Fe2Co4AlGe (R-3m) / r2SCAN / maximum on-site magnetic moment 3.03 Bohr magnetons / magnetization 1.40 T / unsigned degree of spin polarisation at EF 100 % / energy gain of the FM state over the most stable alternative spin configuration 182 meV per magnetic atom
orthorhombic PO2 (Pnma, No. 62) / r2SCAN+rVV10 / B0 48 GPa
orthorhombic SnAg6Co (Pmmn, No. 59) / r2SCAN / crystallographic density Dx 9.66 g/cc / energy above the convex hull of competing phases 34 meV/atom / atomisation energy per atom 3.12 eV per atom / total density of states (TDOS) at EF 0.38 per eV per atom
Ba2AsI (R-3m) / HSE06 / net magnetization 0.00 Bohr magnetons per atom